Calculated properties

1. TiSn2Pt2Se10, two-dimensional (2D) nanosheet: HSE12 ionization energy 6.34 eV
2. TeO2 (Fdd2, no. 43), (010) facet, 10.6 Å film: r2SCAN+rVV10 ionization energy 6.08 eV
3. Sr2ScNbO6 (P2_1/c, no. 14), (010) facet, 5.7 Å film: optPBE-vdW ionization energy 5.09 eV
4. InGa3TeSe3 (Cm, no. 8), two-dimensional (2D) nanosheet, 1 layer: rVV10 (remark: doubtful) ionization energy 5.49 eV
5. BaSnO3 (R-3, no. 148), (11-20) facet, 5.7 Å film: PBEsol ionization energy 5.48 eV; vs measured: BaSnO3 (Pm-3m): ionisation energy = 7.01 eV
6. NaBaHgBi (F-43m), (110) surface, 11.3 Å film: PBEsol ionization energy 3.25 eV
7. CdHg2ZnS4 (I-42m), (100) surface, 5.7 Å film: PBEsol ionization energy 6.12 eV
8. MgLa2HfO6 (R-3, no. 148), (11-20) facet, 11.4 Å film: PBEsol ionization energy 5.87 eV
9. HfZrS2Se2 (C2/m), sheet, 3 layers: HSE06+D3(BJ) ionization energy 6.45 eV
10. Hf2Zr3Se10 (C2/m), sheet, 2 layers: HSE06+D3 ionization energy 6.12 eV
11. LaAuAsH (P3m1, no. 156), (11-20) facet, 8.7 Å film: r2SCAN ionization energy 4.40 eV
12. AgBiSTe (P4/nmm, no. 129), (100) facet, 4.7 Å film: LDA ionization energy 5.20 eV
13. Al5PAsSb3 (R3m), (11-20) surface, 8.4 Å film: HSE12 ionization energy 5.62 eV
14. KZrSe2F (P2_1/m, no. 11), (010) facet, 7.7 Å film: HLE16 ionization energy 6.64 eV
15. Hg2ZnS3 (Cmc21), (100) surface, 18.1 Å film: PBEsol+SOC ionization energy 5.66 eV
16. CsNaMgO2 (C2/c, no. 15), (001) facet, 9.7 Å film: r2SCAN ionization energy 3.26 eV
17. GeP (R3m, no. 160), two-dimensional (2D) nanosheet, 1 layer: PBEsol ionization energy 5.85 eV
18. Cs2TiF4Cl2 (C2/m, no. 12), (010) facet, 6.9 Å film: HISS+SOC ionization energy 8.56 eV
19. MgZnTe2, (110) film, about 11 Å thick, with Se for the outermost Te: GAM ionization energy 5.21 eV
20. Sb2S2Te (R-3m, no. 166), two-dimensional (2D) nanosheet, 2 layers: PBEsol+D3 ionization energy 5.55 eV
21. UB2O6 (C2, no. 5), two-dimensional (2D) nanosheet, 2 layers: LDA+U+SOC ionization energy 8.31 eV
22. CaTlSbCl6 (P312, no. 149), (11-20) facet, 10.5 Å film: HSEsol ionization energy 7.28 eV
23. InGaSe2 (Pmm2), sheet, 1 layer: HSE06+D3 ionization energy 6.30 eV
24. In3Al2P3Sb2 (Cm), (010) surface, 6.3 Å film: HSE06 ionization energy 5.54 eV
25. SnPt2O6, neutral Pt vacancy in a sheet, 27-atom cell: r2SCAN (remark: doubtful) ionization energy 7.94 eV
26. CdZnSeTe (Cc), (010) surface, 4.3 Å film: PBEsol ionization energy 5.60 eV
27. GeS, Ge-site Al in a sheet, 1 in 16: PBEsol (remark: doubtful) ionization energy 4.67 eV
28. ilmenite-type NaMnCl3, (0001) facet, 12.3 Å film: HSE06 ionization energy 8.07 eV
29. Mg3V2O8 (R-3m, no. 166), (0001) facet, 13.7 Å film: LDA+U ionization energy 7.14 eV
30. tetragonal double perovskite Cs2AgAuCl6, (100) facet, 7.2 Å film: HISS+SOC ionization energy 7.53 eV
31. ordered In0.75Ga0.25Se, two-dimensional (2D) nanosheet: HSE06 (remark: doubtful) ionization energy 6.42 eV
32. LiAlSe2 (I-42d), (110) surface, 8.3 Å film: LDA ionization energy 6.28 eV